{"formula": "BaCoZnAs2 (105)", "sg": "I-4m2", "xc": "PBEsol", "surface energy σ [J/m²]": 0.7}
{"formula": "ZrTi3Mn6Co2 (20-21)", "sg": "P3m1", "xc": "r2SCAN", "surface energy σ [J/m²]": 2.0}
{"formula": "BiGaO3 (111)", "sg": "C2/c", "xc": "r2SCAN", "surface energy σ [J/m²]": 0.8}
{"formula": "Mn2Co3", "sg": "R-3m", "case": "(01-18) surface", "xc": "r2SCAN", "surface energy σ [J/m²]": 2.5}
{"formula": "Sr2CrOsO6", "sg": "R-3", "case": "(02-21) surface", "xc": "r²SCAN+U", "remark": "may be polar", "surface energy σ [J/m²]": 1.5}
{"formula": "Ti3V2Os3", "sg": "R-3m", "case": "(11-20) surface", "xc": "r2SCAN", "surface energy σ [J/m²]": 2.9}
{"formula": "bismuth cobaltate (120)", "sg": "Pnma", "case": "no spin", "xc": "r2SCAN", "surface energy σ [J/m²]": 1.3}
{"formula": "Mn4B6O12Te (100)", "sg": "I-43m", "xc": "r²SCAN+U", "surface energy σ [J/m²]": 1.3}
{"formula": "wurtzite mercury(II) selenide (10-12)", "xc": "r²SCAN+rVV10", "surface energy σ [J/m²]": 0.3}
{"formula": "BaInBi (11-20)", "sg": "P3m1", "xc": "r²SCAN+rVV10", "surface energy σ [J/m²]": 0.6}
{"formula": "V6WO12 (11-20)", "sg": "R-3", "xc": "r2SCAN", "surface energy σ [J/m²]": 1.1}
{"formula": "Mg2NbN3 (11-20)", "sg": "R3c", "xc": "r2SCAN", "surface energy σ [J/m²]": 1.6}